{"formula": "OH-covered Cu2O(100) (5.6 bridging OH per nm²), a model for native Cu oxide", "case": "bis(cyclopentadienyl)dimethylhafnium adsorbed, A = 1.43 nm² per cell", "xc": "transition-state theory on r2SCAN+rVV10", "remark": "not checked against measurements", "Arrhenius activation energy for molecular desorption (250 °C) [eV]": 0.87, "log10 of the attempt frequency for molecular desorption in s⁻¹ at 250 °C": 17.5, "log10(k_des/s⁻¹) for molecular desorption at 150 °C": 7.1, "log10(k_des/s⁻¹) for molecular desorption at 250 °C": 9.1, "log10(k_des/s⁻¹) for molecular desorption at 350 °C": 10.4, "log10(k_des/s⁻¹) for molecular desorption at 450 °C": 11.4}
{"formula": "w-aluminium nitride", "case": "Be substituting for Al, q = -1, defect density 1×10²⁰ cm⁻³, without phonon-carrier scattering, orientational average", "xc": "PBEsol (partly with r2SCAN force constants) + T-matrix and Boltzmann transport", "remark": "the same calculation in r2SCAN missed its lab check on dopants that give free carriers", "κ_L (300 K, defect mass perturbation only) [W/m-K]": 264}
{"formula": "H interstitial in amorphous In-Zn-O (In:Zn = 1:1)", "case": "sample #1, 162 atoms", "xc": "HSE06 (relaxed in HSE06)", "remark": "a learned potential made the glass; the activation energy is too high, to judge by measurements", "long-range diffusion barrier relative to the most stable site, q = +1 [eV]": 1.19}
{"formula": "intermetallic RhSn4", "sg": "I41/acd, tetragonal", "case": "crystal structure from r2SCAN", "xc": "HSE06 + Boltzmann transport with a constant mean free path", "remark": "the same calculation in r2SCAN missed its lab check", "n_H(295 K) from the magnitude of the mean Hall coefficient [×10²² cm⁻³]": 9.15, "Hall-effect mobility at 295 K per nm of carrier mean free path [cm2/V·s]": 0.300}
{"formula": "adsorbate-free Mo (110) facet", "case": "surface Mo atom (bonded to 2 H and 10 Mo, and to As of the adsorbate; 0.1 Å above the adsorbate-free surface's top heavy atom) beside reacted AsH3 (split into As (on Mo) and 3 × H (on Mo)), coverage 0.89 × 10¹⁴ cm⁻²", "xc": "r2SCAN ΔSCF on r2SCAN+rVV10 geometries", "remark": "its lab check passed, but had no case like this; other products may be lower", "E_B(Mo 3d5/2) (E_F = 0, calibrated to one experimental line) [eV]": 227.94, "Mo 3d5/2 BE shift from the substrate signal [eV]": 0.04, "initial-state contribution to the Mo 3d5/2 core-level shift relative to the substrate peak [eV]": 0.20, "final-state relaxation term in BE(Mo 3d5/2) − BE(substrate Mo 3d5/2) [eV]": -0.16}
{"formula": "gas-phase reaction BiFCl2 → BiCl2 + F", "xc": "PBE0-D3(BJ)", "d_reactant(Bi-F), leaving ligand [angstrom]": 1.997, "Σ(Wiberg-Mayer bond orders) to the leaving ligand": 0.62, "relaxed force constant of the cleaved bond, before cleavage [N/m]": 335, "Q_Bader(L), L = leaving ligand, reactant geometry [e]": -0.69, "ΔE_elec for dissociation into unrelaxed fragments [kJ mol⁻¹]": 419}
{"formula": "loss of one Sn atom from Sn(OH) to give OH in the gas phase", "xc": "CCSD(T)//ωB97X-D3(BJ)", "remark": "not checked against measurements; an atom's spin-orbit lowering may be too small", "bond dissociation energy at 0 K [eV]": 3.72}
{"formula": "CH3CCH* on Ni(111)", "xc": "detailed balance with unit sticking on RPBE//rev-vdW-DF2", "remark": "the same calculation in rev-vdW-DF2 missed its lab check on binding energies", "log10 of the desorption rate constant in s⁻¹ at 200 °C": -0.1, "log10 of the desorption rate constant in s⁻¹ at 300 °C": 2.9, "log10 of the desorption rate constant in s⁻¹ at 400 °C": 5.0}